Calculated properties

At the r2SCAN level, Fe2Rh3Pt4 (space group C2/m) shows a ρλ figure of merit along the worst transport axis of 20.1 ×10⁻¹⁶ Ω m².
According to r2SCAN+U+rVV10, monoclinic strontium calcium manganese chloride (SrCa₂MnCl₈) (space group No. 10) has a magnetisation μ0M of 0.18 T.
According to r2SCAN, CaAu2Si (space group Cmcm) has an unscreened Drude plasma frequency ħω_p of 5.29 eV, a minimum unscreened plasma energy over polarizations of 4.90 eV, a lowest plasmon energy of 12.44 eV, a −ε′/ε″ (633 nm) of 0.37, a total solar absorptance of an opaque surface of 36 % and a visible light transmission (VLT) through a 10 nm film of 39 %.
According to r2SCAN, cubic Y-Ni compound YNi₂ (space group No. 227) has a real part of the dielectric function at 633 nm of -6.9 and an optical dielectric constant (imaginary part, 633 nm) of 29.